DFT results

## hexagonal SnTe4W [P-6m2, No. 187], -3% biaxial strain in the (0001) plane
LDA results
D(E) averaged from about 0.2 eV below to about 0.2 eV above E_F: 0.421 states/eV per atom

## orthorhombic Ag6GeSn [Pmm2, No. 25]
PBE results
D(E) averaged from about 0.2 eV below to about 0.2 eV above E_F: 0.277 states/eV per atom

## monoclinic Se4SnTi [P2/m, No. 10]
r²SCAN+rVV10 results
D(E) averaged from about 0.2 eV below to about 0.2 eV above E_F: 0.242 states/eV per atom

## tetragonal AlCo2Ir [P4/mmm, No. 123]
PBEsol results
D(E) averaged from about 0.2 eV below to about 0.2 eV above E_F: 1.187 states/eV per atom
average Fermi velocity: 2.590 10⁵ m/s
spin polarisation near the Fermi level: 2.41 %
Voigt–Reuss–Hill shear modulus: 122.3 GPa
Hill-averaged Young's modulus: 314.1 GPa
C11: 466.3 GPa

## hexagonal GeSi [P6_3/mmc, No. 194]
GFN1-xTB (tight binding) results
D(E) averaged from about 0.2 eV below to about 0.2 eV above E_F: 0.492 states/eV per atom
average Fermi velocity: 6.308 10⁵ m/s
energy relative to the Cm phase: 381.8 meV per atom

## rhombohedral CHf2N [R-3m, No. 166]
LDA results
D(E) averaged from about 0.2 eV below to about 0.2 eV above E_F: 0.223 states/eV per atom
average Fermi velocity: 9.149 10⁵ m/s

## PrFeS3 [Pm-3m]
PBEsol results
D(E) averaged from about 0.2 eV below to about 0.2 eV above E_F: 2.624 states/eV per atom
spin polarisation near the Fermi level: 48.53 %
maximum local spin moment: 2.227 μ_B

## trigonal AlAsCW [P3m1, No. 156]
LDA results
D(E) averaged from about 0.2 eV below to about 0.2 eV above E_F: 0.535 states/eV per atom
average Fermi velocity: 6.568 10⁵ m/s

## TaNiAl2 [I4/mmm]
r2SCAN results
D(E) averaged from about 0.2 eV below to about 0.2 eV above E_F: 0.606 states/eV per atom
average Fermi velocity: 3.663 10⁵ m/s

## MnP-type PtGe [Pnma]
rSCAN results
D(E) averaged from about 0.2 eV below to about 0.2 eV above E_F: 0.222 states/eV per atom

## trigonal AgB2C2Cu [P-3m1, No. 164]
rev-vdW-DF2 results
D(E) averaged from about 0.2 eV below to about 0.2 eV above E_F: 0.169 states/eV per atom

## orthorhombic N5Nb4Ta [Amm2, No. 38]
TPSS results
D(E) averaged from about 0.2 eV below to about 0.2 eV above E_F: 0.093 states/eV per atom

## monoclinic C3Nb4Ta2 [Cm, No. 8]
PBE results
D(E) averaged from about 0.2 eV below to about 0.2 eV above E_F: 0.328 states/eV per atom
E − E(C2/m order, 50% unlike pairs): -1.106 meV per atom

## orthorhombic Ge2PdPt [Pmn2_1, No. 31], on the lattice of PdNiGe2
LDA results
D(E) averaged from about 0.2 eV below to about 0.2 eV above E_F: 0.258 states/eV per atom

## MnP-type palladium monosilicide [Pnma, No. 62]
PBEsol results
D(E) averaged from about 0.2 eV below to about 0.2 eV above E_F: 0.239 states/eV per atom

## hexagonal ReS2Te2W [P-6m2, No. 187]
PBE results
D(E) averaged from about 0.2 eV below to about 0.2 eV above E_F: 0.306 states/eV per atom